Q: What does BLYP give for BaAlGeH (P3m1)?
A: The m_e* is 0.35 m_0.

Q: What does BLYP give for tetragonal GaAlP2 (P-4m2, #115)?
A: The m_e* is 0.59 m_0.

Q: What does LDA give for B1 SrS?
A: The m_e* is 0.39 m_0.

In experiments on unstrained SiC (zincblende, F-43m), the electron mass is 0.31 m_e.
Task: estimate the SCAN result for β-SiC (+2% biaxial strain parallel to (110)).
Answer: m_e* 0.29 m_0

Task: estimate the rSCAN result for tetragonal ScInN2 (P-4m2, #115) (+0.5% biaxial strain parallel to (001)).
Answer: m_e* 0.28 m_0

Task: estimate the LDA result for trigonal YScN2 (P3m1, #156) (at the lattice parameters of YAlN2).
Answer: m_e* 0.58 m_0

Task: estimate the r²SCAN result for B4As3N (P-43m).
Answer: m_e* 0.30 m_0

Task: estimate the optB88-vdW result for K2NiF4-type Ba2SnO4.
Answer: m_e* 0.37 m_0

Task: estimate the PBEsol result for tetragonal BAsO4 (I-4, #82) (at the lattice parameters of BPO4).
Answer: m_e* 0.63 m_0

Task: estimate the GFN1-xTB (tight binding) result for B2NP (P3m1) (+1.5% biaxial strain in the (0001) plane).
Answer: m_e* 0.63 m_0

Task: estimate the PBEsol+D3(BJ) result for T2-MgAl2C2 (P-3m1) (-1% uniaxial strain along [11-20]).
Answer: m_e* 0.35 m_0

Q: What does LDA give for rhombohedral Li8PbO6 (R-3, #148)?
A: The m_e* is 0.71 m_0.

Task: estimate the GLLB-SC result for AlBP2 (R3m).
Answer: m_e* 0.34 m_0

Task: estimate the r²SCAN result for half-Heusler TiCoAs (F-43m, #216).
Answer: m_e* 2.61 m_0

In the lab, InP (F-43m) shows an electron mass of 0.077 m_e (zincblende, 300 K).
Task: estimate the PBEsol result for zinc-blende InP (F-43m).
Answer: m_e* 0.04 m_0

Q: What does PBE give for rhombohedral NaNCO (R3m, #160)?
A: The m_e* is 0.67 m_0.